First-principles data

compound & symmetry & system & method & result \\
\hline
Al2Cu & P-3m1 & ε_biax = +2% in the (0001) plane, all other strains zero & LDA & DOS within ~0.2 eV of EF 0.229 states/eV per atom; mean carrier speed at the Fermi energy 10.29 10⁵ m/s; average of the two in-plane principal stresses (tension taken as positive) 4.128 GPa \\
Ta3WC4 & C2/m & +1.5% equibiaxial strain in (001) & PBEsol & DOS within ~0.2 eV of EF 0.360 states/eV per atom \\
LiCa2Mg & Fm-3m & -1% equibiaxial strain in (001) & PBEsol & DOS within ~0.2 eV of EF 1.092 states/eV per atom; mean carrier speed at the Fermi energy 4.321 10⁵ m/s \\
HfTiWN3 & P3m1 & - & PBEsol & DOS within ~0.2 eV of EF 0.433 states/eV per atom \\